Computed values

SrLa3Al4O12 (P4/mmm) was studied in r2SCAN, where its energy above competing phases equals 23 meV/atom and its states at Fermi level equals 0.29 per eV per atom. Within r2SCAN, Ca6PtGa2 (P-62m, hexagonal) is found to have a density of 3.72 g/cm³, an energy above competing phases of 53 meV/atom, a cohesive energy of 3.15 eV/atom and a states at Fermi level of 0.81 per eV per atom. Within RPA, on RPBE's structures, the LiRhAl2 (1 1 1) surface (Fm-3m, cubic) (sites: 2) is found to have an adsorption energy of CO in the RPA of -0.66 eV. the mitrofanovite Pt3Te4 (0001) surface was studied in RPBE, where its adsorption energy of O by RPBE equals 2.01 eV, its adsorption energy of CO by RPBE equals -0.01 eV and its adsorption energy of O less that of CO by RPBE equals 2.02 eV. Within r2SCAN, CsAcTa2O7 (P4/mmm, tetragonal) is found to have a volume of 16.1 Å³ per atom. Within r2SCAN, NbSiO4 (I41/amd) is found to have a formation energy of -2.81 eV per atom. Within r2SCAN+U, FeSn(BO3)2 (R-3, rhombohedral) is found to have a density of 4.92 g/cm³ and an energy above competing phases of -24 meV/atom. ZnInAl4As5Te (Pmc21, orthorhombic) was studied in r2SCAN, where its magnetic moment equals 0.00 μB per atom. The (11-1) surface of Pd5B (P21/c) was studied in r2SCAN (remark: on (11−1), C next to Pd, O to B), where its barrier to splitting adsorbed CO2 in r2SCAN equals 0.09 eV. A neutral V_Cu center in KNa2Cu3P2 (R-3m, rhombohedral) (under copper-rich conditions) was studied in r2SCAN, where its formation energy equals 1.26 eV. Within r2SCAN, Li5Hf13N16 (P2/m, monoclinic) is found to have a shear modulus of 165 GPa and a Young's modulus of 392 GPa. Within DD-r2SCANH with spin-orbit coupling, GaBF4 (P213, cubic) is found to have an excess of the least direct gap over the band gap by DD-r2SCANH of 0.00 eV. Within r2SCAN+D4, Bi3Sb2I2F13 (Cc, monoclinic) is found to have a shear modulus of 17 GPa and a Young's modulus of 42 GPa. Within HSE06, Ga5Al4SbAs8 (Imm2, orthorhombic) is found to have a calculated band gap of 1.24 eV. Within r2SCAN, Rh2TiGa (C2/m, monoclinic) is found to have a formation energy of -0.88 eV per atom. Zn2AlSbSe2 (C222) was studied in r2SCAN, where its shear modulus equals 29 GPa and its Young's modulus equals 75 GPa. CaBi2O4 (P42/mbc, tetragonal) was studied in a learned potential, on a structure that the potential relaxed and DFT didn't, where its volume by a learned potential, on a structure that it relaxed and DFT didn't equals 19.05 Å³ per atom, its formation energy by a learned potential, on a structure that it relaxed and DFT didn't equals -1.783 eV per atom and its energy above rivals by a learned potential, on a structure that it relaxed and DFT didn't equals 51 meV per atom. Within r2SCAN, Ti2GaGe2Sb (Cmcm) is found to have a shear modulus of 80 GPa and a Young's modulus of 194 GPa. Within r2SCAN+rVV10, GeNbO3F (P21/c, monoclinic) is found to have a density of 4.71 g/cm³, an energy above competing phases of 79 meV/atom and a cohesive energy of 5.85 eV/atom. Interstitial O in Nb5Re2Os (I4/mmm) was studied in r2SCAN, where its binding energy of one added O atom equals 1.46 eV and its volume that one added O atom takes up equals 8.2 Å³. Be3B2N4 (P63mc, hexagonal) was studied in r2SCAN, where its shear modulus equals 243 GPa and its Young's modulus equals 564 GPa. LaCu3S3 (R-3c, rhombohedral) was studied in HSE06+D3, where its calculated band gap equals 0.72 eV. Li4NiSn4O12 (I212121, orthorhombic) was studied in HSE06, where its calculated least direct gap equals 3.16 eV. Pm31YbN31S (P-1, triclinic) was studied in HSEsol (remark: 4f levels left out), where its calculated band gap equals 0.00 eV.